First-principles data

crystal  space group  functional  remark  ΔHf [eV atom⁻¹]
Ti4C3  I4/mmm  r2SCAN+D3(BJ)  -  -0.94
Sr2Mg2HfScPd4  C222  r2SCAN  -  -0.56
Al2SSe2  Cc  r2SCAN  -  -1.09
CdZn5S4Te2  Cm  OFR2  doubtful: it includes the strain energy of another functional's geometry  -0.69
TaMoRu4Pt2  I4/mmm  optPBE-vdW  -  -0.30
Cd2ZnSeSTe  C2  MACE-MPA-0 (machine-learned potential)  -  -0.59
GdScO2  R-3m  MS-B86bl  -  -2.78
MoAlSi  Fdd2  r2SCAN+SOC  -  -0.39
Sr3GeN3  R-3  r2SCAN  -  -0.81
MgZn2S3  P3m1  r2SCAN+rVV10  doubtful: it includes the strain energy of another functional's geometry  -1.22
Hf2SnN MAX phase  P63/mmc  SevenNet-0 (machine-learned potential)  -  -1.09
Mg2Al  P63/mmc  PET-MAD-S 1.6 (machine-learned potential)  -  0.04